When a surface Ir atom (bonded to 9 Ir, and to O of the adsorbate; 0.1 Å above the adsorbate-free surface's top heavy atom; one of 4 alike) beside reacted H2O2 (split into H2O (on Ir) and O (on Ir)) on bare Ir(111) surface (coverage 0.98 per nm²) is calculated with PBEsol ΔSCF on r²SCAN+rVV10 geometries (remark: other products may be lower), the core-level Ir 4f7/2 binding energy (from the Fermi level, calibrated to one measured line) is 60.59 eV and the core-level Ir 4f7/2 binding-energy shift (relative to the substrate's own line) is -0.22 eV.